Calculated properties

HSE06 predicts that Sn on Ga's site next to a vacancy of Ga in β-Ga2O3 (space group C2/m) (charge 0, spin 1, on the Ga site with 4 O at a mean 1.84 Å and the Ga site with 4 O at a mean 1.84 Å, about C2h symmetry) has an integrated spin density summed over all Ga sites of -0.03 electrons, an integrated spin density summed over all O sites of 2.03 electrons and an integrated spin density summed over all Sn sites of 0.00 electrons. DD-PBE0 on HSE06 geometries predicts that Mn on the Ga site paired with O on the N site in hexagonal GaN (net charge +1, S = 2 spin state, roughly Cs-symmetric) has an integrated spin density summed over all Ga sites of 0.09 electrons, an integrated spin density summed over all Mn sites of 3.81 electrons, an integrated spin density summed over all N sites of 0.02 electrons and an integrated spin density summed over all O sites of 0.08 electrons. PBEsol on HSE06 geometries predicts that Ga on the Zr site in m-ZrO2 (spin-1 center in the +1 charge state, symmetry close to C1) (remark: a lower, rearranged state exists) has an integrated spin density summed over all Ga sites of -0.01 electrons, an integrated spin density summed over all O sites of 2.07 electrons and an integrated spin density summed over all Zr sites of -0.06 electrons. HSE06 gives a vacancy of P next to interstitial H in zinc-blende GaP (space group F-43m) (charge -1, spin 1/2, about Cs symmetry) an integrated spin density summed over all Ga sites of 0.57 electrons, an integrated spin density summed over all H sites of 0.09 electrons and an integrated spin density summed over all P sites of 0.34 electrons.